Computed values

AuCl5Ga in C2/c, #15; r²SCAN+rVV10; wavelength of the dip in R(λ): 500 nm; R_min at the reflectivity dip: 8 %
V3Fe4Al in Pmmm; r2SCAN; wavelength of the dip in R(λ): 520 nm; R_min at the reflectivity dip: 47 %
SrAgAl2 in Cmcm; r2SCAN; wavelength of the dip in R(λ): 630 nm; R_min at the reflectivity dip: 47 %
C2Ti3 in Fddd, #70; r2SCAN; wavelength of the dip in R(λ): 440 nm; R_min at the reflectivity dip: 40 %
C2Hf4PSi in P-6m2, #187; r2SCAN; wavelength of the dip in R(λ): 400 nm; R_min at the reflectivity dip: 41 %
Al9Ca3Ga2 in Immm, #71; r2SCAN; wavelength of the dip in R(λ): 660 nm; R_min at the reflectivity dip: 63 %
CoLaO6Ru in P312, #149; r²SCAN+U; wavelength of the dip in R(λ): 560 nm; R_min at the reflectivity dip: 18 %
Sc6MgAl in P4/mmm; r2SCAN; wavelength of the dip in R(λ): 450 nm; R_min at the reflectivity dip: 41 %
CSZr2 in R3m, #160; r2SCAN; wavelength of the dip in R(λ): 410 nm; R_min at the reflectivity dip: 34 %
RhRuTiZn in F-43m, #216; r2SCAN; wavelength of the dip in R(λ): 580 nm; R_min at the reflectivity dip: 49 %
BiLa2Ni4Sb3 in P-4m2, #115; r2SCAN; wavelength of the dip in R(λ): 410 nm; R_min at the reflectivity dip: 40 %
Ru2ScY in Fm-3m, #225; r2SCAN; wavelength of the dip in R(λ): 420 nm; R_min at the reflectivity dip: 35 %
TiMo2Cr in F-43m; r2SCAN; wavelength of the dip in R(λ): 440 nm; R_min at the reflectivity dip: 57 %
Au4La3Pt2 in C2/m, #12; r2SCAN; wavelength of the dip in R(λ): 530 nm; R_min at the reflectivity dip: 38 %
Al2Ge4Sr3 in C2/m, #12; r2SCAN; wavelength of the dip in R(λ): 650 nm; R_min at the reflectivity dip: 38 %
LiEu4B3N6 in Im-3m; r2SCAN; wavelength of the dip in R(λ): 510 nm; R_min at the reflectivity dip: 7 %
AgHfY2 in P4/mmm, #123; r2SCAN; wavelength of the dip in R(λ): 410 nm; R_min at the reflectivity dip: 45 %
AgGa5Mg6 in Cmmm, #65; r2SCAN; wavelength of the dip in R(λ): 620 nm; R_min at the reflectivity dip: 69 %
AuZn2 in Cmcm, #63; r2SCAN; wavelength of the dip in R(λ): 500 nm; R_min at the reflectivity dip: 62 %
Ba2In4NiRh in Amm2, #38; r2SCAN; wavelength of the dip in R(λ): 520 nm; R_min at the reflectivity dip: 43 %
Y4SbPS2 in P2/m; r2SCAN; wavelength of the dip in R(λ): 700 nm; R_min at the reflectivity dip: 19 %
AgAu3Ba2Ge4 in P-4m2, #115; r2SCAN; wavelength of the dip in R(λ): 500 nm; R_min at the reflectivity dip: 37 %
C7MoSc12 in R-3, #148; r2SCAN; wavelength of the dip in R(λ): 410 nm; R_min at the reflectivity dip: 30 %
S4Sc5Se in R-3m, #166; r2SCAN; wavelength of the dip in R(λ): 420 nm; R_min at the reflectivity dip: 3 %